Simulation summary

Q: What does B3LYP-D4/C-PCM with 12 explicit outer waters give for [Zn(C3H5NO2S)(H2O)2](aq) (trigonal bipyramidal, singlet, ligand bound by 1 amine N, 1 carboxyl O and 1 thiol S; ligand, in any protonation state: L-cysteinate)?
A: The Zn–O(ligand carboxyl) bond distance (mean) is 2.147 Å, the average Zn–N(amine) bond length is 2.171 Å, the mean bond length from Zn to the ligand's thiol S is 2.350 Å, the average Zn–OH₂ bond length is 2.095 Å, the nHB donated to outer-shell waters is 5 and the number of hydrogen bonds accepted from outer-sphere water molecules is 7.